compound; space group; theory; result
NdMg2FeO6; Pc; r2SCAN+U; "density ρ 5.38 g cm⁻³; formation energy with respect to competing phases 116 meV/atom"
CdAl4P4Se; R3m; r2SCAN; "density ρ 3.22 g cm⁻³; formation energy with respect to competing phases 32 meV/atom; cohesive energy 3.87 eV/atom"